{"compound": "subsurface interstitial H under the Ti(0001) surface", "system": "1.9 H atoms/nm², most stable site up to 2.15 Å deep", "method": "rev-vdW-DF2", "remark": "magnetic, but relaxed without spin", "lowest of the three vibrational frequencies of H (host atoms fixed) [1/cm]": 962, "ν_mid(H) (middle of 3 modes, fixed host) [1/cm]": 971, "highest of three vibrational eigenfrequencies with only the H atom free to move [1/cm]": 990}
{"compound": "otherwise H-terminated Si(110)", "system": "reaction CH3* + H* → CH4(g) (recombinative desorption) at two top atoms that face each other across a trough (Si-CH3 and Si-H), surface cell area 1.25 nm²", "method": "HSE06-D3(BJ)//r2SCAN+rVV10", "remark": "not checked against measurements", "reaction energy including product desorption [eV]": 2.00, "reaction energy to the adsorbed products, before desorption [eV]": 1.87, "desorption energy of the volatile product [eV]": 0.13}
{"compound": "C substituting for Si at the (011) twin boundary in C54 TiSi2", "system": "one solute atom per 1.13 nm², with a the shortest axis and c the longest", "method": "DFT-PBEsol", "remark": "not checked against measurements", "segregation energy from its most stable form, off the lattice sites beside an empty Si site, in bulk TiSi2 (negative if bound) (most stable site) [eV]": -0.78}
{"compound": "CHCCHCHCHC/TiN(100) with mixed N/Ti termination", "method": "optB88-vdW//rev-vdW-DF2", "remark": "the same calculation in rev-vdW-DF2 missed its lab check", "formation energy relative to CH₄(g) and H₂(g) [eV]": 9.03}